First-principles data

Ac2AgPO2 (R3m); r2SCAN; G-modulus 40 GPa; elastic modulus (E) 104 GPa
LiNbSiO₅ (Cmme); PBEsol; G-modulus 59 GPa; elastic modulus (E) 149 GPa